formula & space group & theory & volume [Å³/atom] \\
\hline
LaFe3 & Cmcm, No. 63 & DFT (r2SCAN) & 18.1 \\